crystal	case	functional	remark	¹⁷O quadrupolar coupling constant C_Q [MHz]	asymmetry ηQ of the quadrupole coupling tensor
non-crystalline InGaZnO4 formed by cooling at 3 kelvin per picosecond	O atom (bonded to 1 Ga and 3 Zn; 3.76 Å from the defect) at an O vacancy (charge +2; the missing O was bonded to 1 In, 1 Ga and 1 Zn; nearest metals Ga at 2.2 Å, In at 2.3 Å, Zn at 2.3 Å, Zn at 2.7 Å and Zn at 3.2 Å)	r²SCAN	such values missed their lab check; a learned potential made the glass	-3.31	0.70